First-principles data

crystal	space group	system	method	remark	result
polar orthorhombic Hf0.5Zr0.5O2 (space group 29) with a cation-site C fraction of 6.25%	-	stress-free, single Hf15Zr15C2O64 special quasirandom structure, collective polarization reversal through the nonpolar tetragonal intermediate	r²SCAN+rVV10	the tetragonal structure is distorted	volume per cation site (at the transition state) 33.65 Å³; calculated band gap (at the transition state) 4.4 eV
amorphous oxide with a metal composition of In:Ga:Zn = 1:1:4	-	O atom (of a hydroxyl; neighbours Ga at 1.94 Å (which has 4 O), Zn at 2.06 Å (4 O), In at 2.57 Å (6 O); H at 0.970 Å; 0.97 Å from the defect) at interstitial H (charge -1; as a hydroxyl; nearest metals Ga at 2.5 Å, Zn at 2.7 Å, In at 2.8 Å, Ga at 3.4 Å and Zn at 3.6 Å)	HSE06 ΔSCF on r²SCAN geometries	a learned potential made the glass; metals trap two of the electrons, and in HSE06 such forms are almost never as stable as charge +1; includes a lasting rearrangement of the glass; without the cell's charged background, about 0.2 eV higher per unit of positive charge	core-level O 1s binding-energy shift (relative to its element's mean in the defect-free film) 2.37 eV
polar orthorhombic (Pca21) HfO2 with Gd on 3.12% of the cation sites and Nb on 3.12% of the cation sites	-	no applied stress, random alloy modelled by one Hf30GdNbO64 SQS, single-domain, axis convention: 1 the longest axis, 3 parallel to P on the fluorite-referenced branch	HSE06 hybrid DFT	not checked against measurements	piezoelectric constant e33 -1.35 C/m²; piezoelectric constant e31 -2.09 C/m²; piezoelectric constant e32 -1.49 C/m²; piezoelectric constant e15 -0.34 C/m²; piezoelectric constant e24 0.58 C/m²
C40 NbSi2	P6_222	J ∥ [11-20] on (0001), single crystal, Fuchs-Sondheimer-type diffuse surfaces with p = 0	r²SCAN + a Boltzmann size-effect model	not checked against measurements; its bulk resistivity comes from a calculation that missed its lab check	thin-film resistivity at 295 K (5 nm thick) 53.8 μΩ cm; thin-film resistivity at 295 K (10 nm thick) 46.9 μΩ cm; thin-film resistivity at 295 K (20 nm thick) 43.3 μΩ cm